## amorphous oxide with a metal composition of In:Ga:Zn = 4:2:3, Zn atom (with a share of the trapped electrons; neighbours O at 1.93, 1.95 and 2.08 Å; nearest metal Ga at 2.53 Å; 1.68 Å from the defect) at an O vacancy (charge 0; the missing O was bonded to 1 In, 1 Ga and 1 Zn; nearest metals Ga at 1.6 Å, Zn at 1.7 Å, In at 2.3 Å, In at 3.0 Å and Zn at 3.1 Å)
HSE06 on r²SCAN geometries results
remark: such values missed their lab check; a learned potential made the glass
quadrupole coupling C_Q of ⁶⁷Zn: 17.1 MHz
field-gradient asymmetry η: 0.30

## amorphous oxide with a metal composition of In:Ga:Zn = 2:1:2, Zn atom (bonded to 4 O at 1.91 to 2.02 Å), no defects, quench #3
LAK on r²SCAN geometries results
remark: such values missed their lab check; a learned potential made the glass
quadrupole coupling C_Q of ⁶⁷Zn: 20.2 MHz

## amorphous InGaZnO4 of low density (5.53 g/cm³), Zn atom (bonded to 4 O; 2.65 Å from the defect) at an O vacancy holding two H (charge +2; as one H on metal and a hydroxyl; the missing O was bonded to 2 In, 1 Ga and 1 Zn; nearest metals Ga at 1.7 Å, Zn at 2.0 Å, In at 2.6 Å, In at 2.9 Å and Ga at 3.1 Å)
HSE06 on r²SCAN geometries results
remark: such values missed their lab check; a learned potential made the glass
quadrupole coupling C_Q of ⁶⁷Zn: 20.9 MHz

## amorphous In-Zn-O with In:Zn = 1:3, Zn atom (bonded to 4 O; 2.45 Å from the defect) at interstitial H (charge +1; as a hydroxyl; nearest metals Zn at 2.4 Å, Zn at 2.5 Å, Zn at 2.5 Å, Zn at 2.5 Å and In at 2.6 Å)
DFT (r2SCAN) results
remark: such values missed their lab check; a learned potential made the glass
quadrupole coupling C_Q of ⁶⁷Zn: 15.5 MHz
field-gradient asymmetry η: 0.80

## amorphous In-Ga-Zn oxide (In:Ga:Zn = 3:1:2), Zn atom (bonded to 4 O at 1.95 to 2.04 Å), defect-free, quenched sample 5
DFT (r2SCAN) results
remark: such values missed their lab check; a learned potential made the glass
quadrupole coupling C_Q of ⁶⁷Zn: 13.3 MHz
field-gradient asymmetry η: 0.63

## amorphous In-Ga-Zn oxide (In:Ga:Zn = 2:2:1), Zn atom (neighbours O at 1.92, 1.93 and 2.05 Å; H at 1.64 Å; nearest metal In at 3.03 Å; 1.64 Å from the defect) at interstitial H (charge -1; as H on metal; nearest metals Zn at 1.6 Å, In at 1.9 Å, In at 3.0 Å, Zn at 3.3 Å and Zn at 3.3 Å)
DFT (r2SCAN) results
remark: such values missed their lab check; a learned potential made the glass; usually not the lowest form at this charge; includes a lasting rearrangement of the glass
quadrupole coupling C_Q of ⁶⁷Zn: 15.6 MHz
field-gradient asymmetry η: 0.87

## amorphous In-Zn-O with In:Zn = 1:5, Zn atom (bonded to 5 O; 3.44 Å from the defect) at interstitial H (charge -1; as H on metal; nearest metals Zn at 1.7 Å, Zn at 1.9 Å, In at 2.5 Å, Zn at 2.6 Å and Zn at 2.7 Å)
HSE06 on r²SCAN geometries results
remark: such values missed their lab check; a learned potential made the glass; usually not the lowest form at this charge
quadrupole coupling C_Q of ⁶⁷Zn: 20.4 MHz

## amorphous In-Ga-Zn oxide (In:Ga:Zn = 1:4:1), Zn atom (bonded to 4 O at 1.89 to 2.14 Å), defect-free, quenched sample 1
r²SCAN with semicore states results
remark: such values missed their lab check; a learned potential made the glass
quadrupole coupling C_Q of ⁶⁷Zn: 19.6 MHz

## amorphous In-Zn-O with In:Zn = 1:1, Zn atom (bonded to 4 O; 3.54 Å from the defect) at interstitial H (charge -1; as H on metal; nearest metals In at 1.8 Å, In at 2.0 Å, In at 2.9 Å, In at 2.9 Å and In at 3.0 Å)
DFT (r2SCAN) results
remark: such values missed their lab check; a learned potential made the glass; usually not the lowest form at this charge; the sign means little, as η is near 1
quadrupole coupling C_Q of ⁶⁷Zn: 14.7 MHz
field-gradient asymmetry η: 0.94

## amorphous oxide with a metal composition of In:Ga:Zn = 1:3:2, Zn atom (bonded to 4 O at 1.92 to 2.08 Å), no defects, quench #2
LAK on r²SCAN geometries results
remark: such values missed their lab check; a learned potential made the glass
quadrupole coupling C_Q of ⁶⁷Zn: 23.6 MHz

## amorphous Ga-Zn-O with Ga:Zn = 1:2, Zn atom (bonded to 4 O; 2.84 Å from the defect) at interstitial H (charge -1; as H on metal; nearest metals Zn at 1.6 Å, Zn at 1.8 Å, Zn at 2.8 Å, Zn at 3.2 Å and Ga at 3.3 Å)
LAK on r²SCAN geometries results
remark: such values missed their lab check; a learned potential made the glass; usually not the lowest form at this charge; includes a lasting rearrangement of the glass
quadrupole coupling C_Q of ⁶⁷Zn: 16.6 MHz

## amorphous In-Ga-Zn oxide (In:Ga:Zn = 1:1:2), Zn atom (bonded to 3 O; 3.37 Å from the defect) at an O vacancy holding one H (charge +1; as H on metal; the missing O was bonded to 2 Ga and 1 Zn; nearest metals Ga at 1.7 Å, Ga at 1.9 Å, Zn at 2.0 Å, In at 3.2 Å and Zn at 3.4 Å)
HSE06 on r²SCAN geometries results
remark: such values missed their lab check; a learned potential made the glass; the sign means little, as η is near 1
quadrupole coupling C_Q of ⁶⁷Zn: 49.3 MHz

## amorphous oxide with a metal composition of In:Ga:Zn = 2:1:3, Zn atom (bonded to 4 O; 3.36 Å from the defect) at interstitial H (charge -1; as H on metal; nearest metals In at 1.7 Å, Ga at 2.6 Å, Zn at 2.7 Å, Ga at 2.8 Å and Zn at 3.1 Å)
HSE06 on r²SCAN geometries results
remark: such values missed their lab check; a learned potential made the glass; usually not the lowest form at this charge; includes a lasting rearrangement of the glass; the sign means little, as η is near 1
quadrupole coupling C_Q of ⁶⁷Zn: -22.4 MHz

## amorphous Ga-Zn oxide (Ga:Zn = 1:5), Zn atom (bonded to 4 O at 1.89 to 2.01 Å), defect-free, quenched sample 1
DFT (r2SCAN) results
remark: such values missed their lab check; a learned potential made the glass
quadrupole coupling C_Q of ⁶⁷Zn: -16.2 MHz
field-gradient asymmetry η: 0.67

## amorphous In-Zn-O with In:Zn = 2:1, Zn atom (neighbours O at 2.01, 2.03, 2.12 and 2.25 Å; H at 1.71 Å; nearest metal Zn at 2.88 Å; 1.71 Å from the defect) at an O vacancy holding two H (charge 0; as two H on metals; the missing O was bonded to 2 In and 2 Zn; nearest metals In at 2.1 Å, Zn at 2.2 Å, Zn at 2.3 Å, In at 2.3 Å and Zn at 3.3 Å)
LAK on r²SCAN geometries results
remark: such values missed their lab check; a learned potential made the glass
quadrupole coupling C_Q of ⁶⁷Zn: -20.9 MHz
field-gradient asymmetry η: 0.26

## amorphous In-Zn-O with In:Zn = 5:1, Zn atom (neighbours O at 1.96, 2.02 and 2.08 Å; H at 1.68 Å; nearest metal Zn at 2.79 Å; 1.68 Å from the defect) at an O vacancy holding one H (charge +1; as H on metal; the missing O was bonded to 4 In and 1 Zn; nearest metals Zn at 1.9 Å, In at 2.4 Å, In at 2.6 Å, In at 2.8 Å and In at 2.8 Å)
DFT (r2SCAN) results
remark: such values missed their lab check; a learned potential made the glass
quadrupole coupling C_Q of ⁶⁷Zn: 20.6 MHz
field-gradient asymmetry η: 0.51